Q: What does HSE06 ΔSCF on r²SCAN geometries give for an In atom (with a share of the trapped electrons; neighbours O at 1.99, 2.20 and 2.21 Å; nearest metal Zn at 2.53 Å; 4.02 Å from the defect) at interstitial H (charge -1; as a hydroxyl; nearest metals Zn at 2.1 Å, Ga at 2.3 Å, Ga at 2.5 Å, In at 2.9 Å and In at 3.2 Å) in amorphous InGaZnO4 (cooled at 270 K/ps) (remark: not checked against measurements; a learned potential made the glass; metals trap two of the electrons, and in HSE06 such forms are almost never as stable as charge +1; includes a lasting rearrangement of the glass; without the cell's charged background, about 0.2 eV higher per unit of positive charge)?
A: The In 3d core-level binding energy shift relative to the In average in the defect-free film is -0.06 eV.

Q: What does LAK on r²SCAN geometries give for a Ga atom (bonded to 4 O; to 5 O without the defect; 2.30 Å from the defect) at an O vacancy (charge 0; the missing O was bonded to 3 Ga; nearest metals Ga at 1.4 Å, Ga at 1.5 Å, Ga at 2.3 Å, Ga at 3.2 Å and Ga at 3.6 Å) in amorphous Ga2O3 (remark: such values missed their lab check; a learned potential made the glass)?
A: The ⁷¹Ga quadrupolar coupling constant C_Q is -25.4 MHz.

Task: estimate the r²SCAN result for N on O's site next to Si on In's site in bixbyite In2O3 (space group Ia-3) (charge +3, C1 symmetry, local vibrational mode: the 2nd highest of 6, shared by the defect's N and Si).
Answer: proportion of the vibrational mode's kinetic energy localised on the nitrogen of the defect 0.47, proportion of the vibrational mode's kinetic energy localised on the silicon of the defect 0.42, normalized kinetic energy distribution (KED) weight in the mode for a neighboring O atom 1.37 Å away from the defect's N 0.04, normalized kinetic energy distribution (KED) weight in the mode for a neighboring O atom 1.73 Å away from the defect's Si 0.03 and vibration angle of the defect's N atom from a ⟨100⟩ direction 24 degrees

Task: estimate the r²SCAN result for interstitial H in tungsten mononitride (WN) (space group Pm-3m) (most stable site, H next to 6 W).
Answer: minimum H-W distance 2.08 Å and distance between the H atom and the closest W site of the perfect lattice 2.05 Å

Q: What does HISS give for Ir on Ga's site in CuAu-I ordered InGaAs2 (space group P-4m2) (net spin 0 μB at charge +2 and 1 μB at charge +1) (remark: such barriers missed their lab check, and real ones can be far lower)?
A: The Marcus barrier for conduction-band electron capture by the +2 charge state is 0.71 eV, the classical hole capture barrier at charge +1 from the configuration coordinate diagram is 0.03 eV and the E_b (Marcus), hole capture, q = +1 is 0.03 eV.

Task: estimate the optB88-vdW//rev-vdW-DF2 result for SiH3OC(CH3)(CHC(CH3)(O))_ad → SiH2OC(CH3)(CHC(CH3)(O))_ad + H_ad on RuSi(110) (CsCl prototype, Ru/Si termination) (remark: not checked against measurements; a lower, chelated state may have been missed).
Answer: ΔE_r (each adsorbed species calculated separately) -0.11 eV

Q: What does HSE06-D3(BJ)//r²SCAN+rVV10 with a ωB97M-V cluster correction give for the etch step (*Si)GeI3 → *SiI + GeI2(g) (GeI2 leaving) on Si(111), with one H on each top Si atom (1.15 nm² cell) (remark: r2SCAN+rVV10 missed its lab check on barriers)?
A: The activation barrier is 1.12 eV.

Q: What does DD-r²SCAN give for interstitial H adjacent to interstitial N in m-hafnium(IV) oxide (net spin 0 μB at charge 0 and 1 μB at charge -1) (remark: a lower electronic state was found; one charge is never the lowest (negative U); from an extrapolated curve; such barriers missed their lab check, and real ones can be far lower)?
A: The classical electron trapping barrier from configuration-coordinate potential energy curves, defect charge 0 before capture is 0.16 eV and the Marcus barrier for conduction-band electron capture by the 0 charge state is 0.07 eV.

Q: What does RPBE ΔSCF on r²SCAN+rVV10 geometries give for a surface Ru atom (bonded to 9 Ru, and to C and Si of the adsorbate; 0.2 Å above the adsorbate-free surface's top heavy atom) beside reacted SiMe3(NHSiMe3) (split into C5H16NSi2 (on Ru) and CH3 (on Ru)) on adsorbate-free Ru(0001) (coverage 0.99 per nm²) (remark: its lab check passed, but had no case like this; other products may be lower)?
A: The BE(Ru 3d5/2) relative to the Fermi edge with single-line experimental calibration is 279.77 eV and the ΔBE(Ru 3d5/2) vs. the substrate peak is -0.23 eV.

Task: estimate the r²SCAN result for Ta substituting for Hf in ordered Hf0.5Zr0.5O2 (space group Pc) (an ordered alloy, in its lowest form at each charge) (remark: not checked against measurements).
Answer: relaxation volume ΔV_rel of the 0 charge state -1.5 Å³

Task: estimate the r²SCAN result for V_Al-mediated Zn_Al diffusion in 2H-aluminium nitride (path: the lowest for long-range travel within one plane, charge -4) (remark: the pair may not be bound; a rival form or path lies close; not checked against measurements).
Answer: migration barrier at a hydrostatic volumetric strain of -1.5% 2.344 eV, migration barrier at a hydrostatic volumetric strain of +1.5% 2.415 eV, migration energy at -2% biaxial strain in the (001) plane 2.213 eV, migration energy at +2% biaxial strain in the (001) plane 2.557 eV, migration energy at -1% strain under uniaxial stress along [100], most favorable orientation 2.249 eV and migration energy at +1% strain under uniaxial stress along [100], most favorable orientation 2.341 eV

Q: What does r²SCAN + Landauer transport give for C at the Σ11 (113)[1-10] symmetric tilt grain boundary in fcc Cu (interstitial, 3.14 solute atoms per nm²) (remark: this method missed its lab check on pure metals' clean boundaries)?
A: The added area-specific resistance vs. the undoped boundary is 0.38 fΩ m², the specific resistance is 0.445 fΩ m², the mean reflection coefficient for electrons is 33.5 % and the Landauer conductance per unit area is 0.7529 ×10¹⁵ S/m².

Q: What does ωB97M-V//ωB97X-D3(BJ) give for the gas-phase dissociation LaCl2(OiPr)⁺ → LaCl(OiPr) + Cl⁺ (remark: not checked against measurements)?
A: The dissociation energy (T = 0 K) is 9.27 eV.

Task: estimate the transition-state theory on PBE0-D3(BJ) result for the gas-phase reaction Be(OEt)2 → Be(OH)(OEt) + C2H4 (remark: not checked against measurements).
Answer: lg(k∞/s⁻¹) at T = 200 °C -16.1, lg(k∞/s⁻¹) at T = 300 °C -10.9 and lg(k∞/s⁻¹) at T = 400 °C -7.2

Q: What does RPBE//rev-vdW-DF2 give for the reaction Mo(CH2CHCH2)Cp(CO)2* → Mo(CH2CHCH2)Cp(CO)* + CO* on Mo(110) precovered with 4.6 H per nm² (1.75 nm² cell) (remark: a bond is so stretched that an adsorbate may be little more than its pieces; an adsorbed state may be short-lived)?
A: The barrier height from the adsorbed reactant to the transition state is 0.32 eV.

Task: estimate the r²SCAN+rVV10 result for a free-standing wurtzite (P6_3mc) GaN(11-20) slab with 10 cation layers (with 1 H2O taken up on each face per 29 Å² cell) (remark: not checked against measurements).
Answer: d_1,2 (cation layers numbered from the surface, mean of both surfaces) 1.493 Å, d_2,3 (cation layers numbered from the surface, mean of both surfaces) 1.621 Å, d_3,4 (cation layers numbered from the surface, mean of both surfaces) 1.580 Å, d_4,5 (cation layers numbered from the surface, mean of both surfaces) 1.595 Å and d_5,6 (cation layers numbered from the surface, mean of both surfaces) 1.588 Å

Q: What does transition-state theory on HSE06-D3(BJ)//r²SCAN+rVV10 give for the reaction O-H* + SiHCl3 → O-SiHCl2* + HCl on amorphous SiO2 with 4.1 OH per nm² (1.45 nm² cell, gas at 10 Pa) (remark: not checked against measurements; one patch of a glass that a learned potential made; the reference surface relaxed to a lower form; the slab has a lower form)?
A: The Arrhenius-form activation energy for release of the gaseous product from the surface at 250 °C is 0.32 eV and the log10 of the desorption rate constant of the gaseous product in s⁻¹ at 250 °C is 12.3.

Q: What does LDA give for monoclinic P21/c Hf0.5Zr0.5O2 with 3.12% cation-site Ba doping and 1.56% of O sites vacant for charge compensation (clamped to the polar phase's (001) plane at +2% biaxial strain, in its own lowest orientation, one quasi-random Zr16Hf15BaO63 cell) (remark: not checked against measurements)?
A: The calculated band gap E_g (counting any defect levels) is 3.70 eV.

Q: What does r²SCAN+rVV10 give for MoCl5 adsorbed on clean cobalt (0001) surface (0.84 nm² cell) (remark: the adsorbed molecule has a nearly broken bond)?
A: The minimum interatomic distance between Mo of the adsorbed molecule and Co of the substrate surface is 2.64 Å, the minimum interatomic distance between Cl of the adsorbed molecule and Co of the substrate surface is 2.32 Å, the maximum Mo-Cl bond strain in the molecule on adsorption is 22 % and the total Bader charge of the adsorbed molecule is -1.38 e.

Q: What does rev-vdW-DF2 on r²SCAN+rVV10 geometries give for the reaction Si-CH3 + NH3 → Si-NH2 + CH4 of one molecule with one Si-CH3 bond in amorphous SiCN:H with a hydrogen content of 39 at.% (simulation cell Si36N22C28H54) (at one 1.87 Å bond picked as typical, with the attacked Si bonded to 2 N and 2 C, and the leaving C to 3 H and 1 Si at angles of 110°, 111° and 113° to the bond) (remark: barely checked against measurements; the glass is a bond-switching model; probably about 0.2 eV too low, to judge by coupled cluster on molecules)?
A: The energy of the transition state with respect to the separated reactants (free molecule and glass) is 2.00 eV and the barrier height from the molecule's lowest-energy configuration adjacent to the bond is 1.62 eV.

Task: estimate the rev-vdW-DF2 result for AlCl3 on the clean (001) surface of tetragonal β-Mo2N-type W2N (coverage 0.68 per nm², reacted: split into AlCl2 (on W) and Cl (on W), 1 Al-Cl bond opened) (remark: the same calculation in r2SCAN+rVV10 missed its lab check; counts from the monomer, though the vapour can be largely dimers; the surface is metastable, as it has a lower form; other products may be lower).
Answer: adsorption energy with surface reaction, referenced to the gas-phase molecule (exothermic negative) -3.57 eV

Q: What does r²SCAN on r²SCAN+rVV10 geometries give for intact adsorbed C2H4 on (2×2) phase of fcc-site O on Ir(111) at 1/4 ML coverage (coverage 0.98 per nm²)?
A: The work function with the adsorbate present is 5.19 eV.

Task: estimate the r²SCAN+rVV10//rev-vdW-DF2 result for the reaction Al(acac)(CH3)* → Al(acac)* + CH3* on Ni(111) (acac: acetylacetonate) (remark: this method puts whole depositions too far uphill).
Answer: ΔE_r (each adsorbed species calculated separately) 0.26 eV

Q: What does HSE06 + Boltzmann transport with a constant mean free path give for Al5W (space group P6322) (r2SCAN structure) (remark: the same calculation in r2SCAN missed its lab check)?
A: The ordinary Hall coefficient for B ∥ a and ω_cτ ≪ 1 at 295 K (R_H < 0 for electrons) is -4.90 ×10⁻¹⁰ m³/C, the R_H (ordinary, B → 0, B ∥ c, T = 295 K, negative if electron-like) is 0.071 ×10⁻¹⁰ m³/C and the direction-averaged ordinary low-field Hall coefficient R_H at 295 K (negative for electrons) is -3.25 ×10⁻¹⁰ m³/C.